DFT results

r2SCAN+rVV10 run on α-cristobalite SiO2(101) terminated by 4.9 non-geminal single silanol groups per nm², reaction O-H* + SiCl4 → O-SiCl3* + HCl (first ligand exchange), 1.63 nm² cell finished: length of the new Si-O bond in the product = 1.59 Å